First-principles data

With mTASK, we obtain for CsRbAuF6 (Cm) (+3% biaxial strain in the (010) plane) (remark: doubtful: the average over energy may be far from the value at the Fermi level itself, and can even change the other way) a density of states within about 0.2 eV of the Fermi energy of 0.614 states/eV per atom.
Calculations on AgCuZn2 (P4/mmm) with HLE17 yield a density of states within about 0.2 eV of the Fermi energy of 0.236 states/eV per atom and a Fermi velocity averaged over the Fermi surface of 12.64 10⁵ m/s.
Calculations on V6Pd2CuAu (Amm2) with optB86b-vdW yield a density of states within about 0.2 eV of the Fermi energy of 0.871 states/eV per atom.
With r²SCAN, we obtain for MgAu2Al (Fm-3m) a density of states within about 0.2 eV of the Fermi energy of 0.249 states/eV per atom and a Fermi velocity averaged over the Fermi surface of 13.78 10⁵ m/s.